DFT results

compound & space group & theory & bulk modulus B [GPa] \\
\hline
Mg2B & R3m & r²SCAN & 68 \\